DFT results

| Formula | System | Theory | Remark | Result |
|---|---|---|---|---|
| gas-phase reaction HfCpCl3 + Si(NH2)3 → HfCpCl2 + SiCl(NH2)3 | second reactant: a molecular model of a K centre, which is a threefold Si with an unpaired electron; surface modeled: silicon nitride | ωB97M-V//ωB97X-D3(BJ) | not checked against measurements; another of the model's groups binds in the highest saddle, which may lie too low; a far lower saddle may exist; strong spin-orbit coupling is left out | enthalpy of activation at 298 K (doublet pathway, from separated reactants) -18.3 kJ/mol |
| pristine RuAl (110) facet | surface Al atom (bonded to 6 Ru and 3 Al, and to Mo of the adsorbate; 0.2 Å below the adsorbate-free surface's top heavy atom) beside intact adsorbed MoOCl4, 1.00 nm⁻² coverage | PBEsol ΔSCF on r²SCAN+rVV10 geometries | its lab check passed, but had no case like this; its calibration, in a metal, may not carry over; at best metastable, as a reacted form is lower | BE(Al 2p3/2) relative to the Fermi edge with single-line experimental calibration 71.77 eV |
| an isolated pair of neutral As and Kr atoms | lowest electronic state found, positive if the Kr end is positive | scalar-relativistic r²SCAN | - | dipole at 3.5 Å internuclear separation 0.24 D; dipole at 3.75 Å internuclear separation 0.13 D |
| IrSi growth on Si-terminated IrSi(011) (unit cell with b < a < c) by thermal ALD with IrCl₃ dosed first and Si₃H₈ second | doses: 10 Pa for 2 s then 100 Pa for 10 s, with 5 s purges | a mean-field microkinetic model on RPBE//rev-vdW-DF2 (worse than guessing on published processes) | this model missed its lab check; growth from the precursor alone may be false; some by-products' volatility is assumed; saturation is unsure, as dense layers rebuild the surface; unlimited, CVD-like growth from an endless supply of gas, off the film's composition; not yet steady | net Ir deposition per ALD cycle at 100 °C 0.39 atoms/nm²; net Si deposition per ALD cycle at 100 °C 0.00 atoms/nm² |